Simulation summary

* barite-type KClO4, hole carriers: r2SCAN + SOC (remark: The holes are so heavy that they may hop rather than move in bands, which the calculation assumes) S (300 K, doping 1e+18 cm⁻³) 801 μV K⁻¹, S (300 K, doping 1e+19 cm⁻³) 603 μV K⁻¹, S (300 K, doping 1e+20 cm⁻³) 405 μV K⁻¹, S (300 K, doping 1e+21 cm⁻³) 213 μV K⁻¹
* DyAgTe2 (P-421m): r2SCAN+rVV10 largest phonon frequency in the Brillouin zone 171 cm^-1, maximum longitudinal phonon frequency at the Gamma point 171 cm^-1, mean phonon frequency 93 cm^-1, T_D derived from the average phonon frequency 178 K, widest phononic band gap 0 cm^-1, zero-point energy 17.3 meV/atom
* Ag4CdGe2S7 (Cc): r2SCAN + SOC (remark: The undoped crystal's own electrons and holes change the coefficient by 10 μV/K or more up to 10¹⁸ per cm³ at 900 K, and the second set's often at heavier doping and lower temperature too. Those values hang on the gap, and on giving electrons and holes the same relaxation time. r2SCAN usually makes a gap too narrow. HSE06 gives these bands a gap of 1.85 eV) intrinsic carrier density at 900 K 6.6e+16 cm^-3
* VO2 (P1): r2SCAN+U and HSE06 electronic contribution to the dielectric constant 7.02, ionic contribution to the dielectric constant 26.9, index of refraction (n) 2.65, n_max − n_min 0.119, sub-gap reflectivity R 0.204, α_e 4.85 Å³ per formula unit; vs measured: VO2 (P21/c): electronic permittivity = 9.7, refractive index = 2.59